First-principles data

Ni3S2 (space group R32) | PBEsol | twice the first moment of the Eliashberg function α²F(ω) 136 meV² | ω_ln 26.3 meV